r2SCAN meta-GGA gives MgNi6As3P (P-6m2, No. 187) a unscreened plasma energy of free electrons of 3.51 eV, a least unscreened plasma energy over polarisations of 3.11 eV, a lowest plasmon of 19.47 eV, a plasmonic quality −ε1/ε2 at 633 nm of 0.06, a sunlight absorbed by an opaque piece of 43 % and a daylight through a 10 nm film of 33 %. r2SCAN meta-GGA predicts that MgMnIr2 (P4/mmm, No. 123) has a computed band gap with spin-orbit coupling of 0.00 eV.